First-principles data

Ru(0001)-(2×2) with 0.25 ML of O in hcp sites, surface O atom (bonded to 3 Ru, and to Al of the adsorbate; 0.1 Å above the adsorbate-free surface's top heavy atom) beside intact adsorbed AlEt3, coverage = 0.99/nm2 | r2SCAN+rVV10 | shortest bond length O-Ru 2.06 Å | longest bond length O-Ru 2.07 Å | bond length O-Al (to the adsorbate) 1.87 Å